At the MACE-MPA-0 (machine-learned potential) level, PbSnMg₄P₄ [I4̄2m, tetragonal] (remark: doubtful: the cell and its end members may not have kept one structure) shows an enthalpy of mixing ΔH_mix from the P4̄m2 end members Mg₂PbP₂ and Mg₂SnP₂ of 2.907 meV/atom.